Computed values

With PBEsol, we obtain for Ga3ZnTi2 [R-3m, no. 166] a lowest ω_opt(Γ) (< 0 if imaginary) of 45.78 cm-1, a phonon-limited in-plane resistivity ρab at 300 K of 31.89 μΩ cm, a ρc (phonon-limited, 300 K) of 35.74 μΩ cm, an electron-phonon coupling constant λ of 0.158 and a 300 K electron mean free path of 6.364 nm.
Calculations on AlIn3P2N2 [Pmm2, no. 25] with PBEsol yield a lowest ω_opt(Γ) (< 0 if imaginary) of 50.55 cm-1.
With PET-MAD-S 1.6 (machine-learned potential), we obtain for Sn2Si3C3 [Pm, no. 6] a lowest ω_opt(Γ) (< 0 if imaginary) of 67.03 cm-1.
With HSE06, we obtain for HfLaGe [P4/nmm, no. 129] a lowest ω_opt(Γ) (< 0 if imaginary) of 86.22 cm-1.
Calculations on L12 Ni3Ge [Pm-3m] (-1.5% biaxial strain in the (111) plane) with LDA yield a lowest ω_opt(Γ) (< 0 if imaginary) of 179.2 cm-1.
With HSE12s, we obtain for NaLaTi2O6 (sodium lanthanum titanate) [R3, no. 146] (remark: doubtful) a lowest ω_opt(Γ) (< 0 if imaginary) of 28.46 cm-1.
Calculations on Hg3MgS4 [P3m1, no. 156] with vdW-DF-cx yield a lowest ω_opt(Γ) (< 0 if imaginary) of 16.92 cm-1.
Calculations on cubic Y2O3 [Ia-3] with r²SCAN yield a lowest ω_opt(Γ) (< 0 if imaginary) of 110.5 cm-1.
Calculations on Ti2Hf2GeSi [P4mm, no. 99] with PBEsol yield a lowest ω_opt(Γ) (< 0 if imaginary) of 102.6 cm-1.
With PBEsol, we obtain for SnAu3CaGe [P-6m2, no. 187] a lowest ω_opt(Γ) (< 0 if imaginary) of -31.48 cm-1.
With r²SCAN, we obtain for AuCuGa2O4 [P-6m2] (at 4 GPa) a lowest ω_opt(Γ) (< 0 if imaginary) of 47.60 cm-1.
Calculations on MnCo2Sb [Fm-3m, no. 225] (keeping the Co2MnGa lattice) with HSE06 yield a lowest ω_opt(Γ) (< 0 if imaginary) of 189.6 cm-1.
With MACE-MPA-0 (machine-learned potential), we obtain for ScSbO4 [Cmmm] a lowest ω_opt(Γ) (< 0 if imaginary) of 127.0 cm-1.
Calculations on Mg4SSeTe2 [P3m1, no. 156] with PBEsol yield a lowest ω_opt(Γ) (< 0 if imaginary) of 28.66 cm-1.
Calculations on BeZn2STe2 [P63mc] with r²SCAN yield a lowest ω_opt(Γ) (< 0 if imaginary) of 30.76 cm-1, an orientation-averaged phonon thermal conductivity at 300 K of 10.06 W/mK, a lattice contribution to the thermal conductivity normal to the c axis at 300 K of 11.21 W/mK, a lattice thermal conductivity in the c direction at 300 K of 7.750 W/mK and an average lattice thermal conductivity of the isotopically pure crystal at 300 K of 10.46 W/mK.
Calculations on Al2Ti6C [P4/mmm, no. 123] with PBEsol yield a lowest ω_opt(Γ) (< 0 if imaginary) of 162.1 cm-1.
Calculations on AlGaIn3P5 [Cm, no. 8] with PET-OMat-S (machine-learned potential) yield a lowest ω_opt(Γ) (< 0 if imaginary) of 61.55 cm-1.
Calculations on ZnPdMg5 [P4/mmm, no. 123] with SG4 yield a lowest ω_opt(Γ) (< 0 if imaginary) of 99.08 cm-1.
With PBEsol, we obtain for Mn2EuSb2 [P3m1, no. 156] a lowest ω_opt(Γ) (< 0 if imaginary) of 68.12 cm-1.
With PBEsol, we obtain for Cu3KSe2 [P-3m1, no. 164] (remark: doubtful: two programs disagree under PBEsol) a lowest ω_opt(Γ) (< 0 if imaginary) of 45.24 cm-1.
With SevenNet-l3i5 (machine-learned potential), we obtain for HfTiNbAu [P4mm] (remark: doubtful: it relaxed to a cell whose proportions differ from the given one's by over 8%) a lowest ω_opt(Γ) (< 0 if imaginary) of 70.28 cm-1.
With HISS, we obtain for Y2C electride [R-3m] a lowest ω_opt(Γ) (< 0 if imaginary) of 130.7 cm-1.
With PBEsol, we obtain for PbIn2CdAs4 [I-42m, no. 121] a lowest ω_opt(Γ) (< 0 if imaginary) of 41.26 cm-1, an orientation-averaged phonon thermal conductivity at 300 K of 9.712 W/mK, a lattice contribution to the thermal conductivity normal to the c axis at 300 K of 9.650 W/mK, a lattice thermal conductivity in the c direction at 300 K of 9.836 W/mK and an average lattice thermal conductivity of the isotopically pure crystal at 300 K of 9.780 W/mK.
With PBEsol, we obtain for Al4GaP5 [I-4, no. 82] a lowest ω_opt(Γ) (< 0 if imaginary) of 131.6 cm-1, an average ε∞ of 8.730, a mean long-wavelength refractive index of 2.955 and a birefringence (ne − no) of -0.001.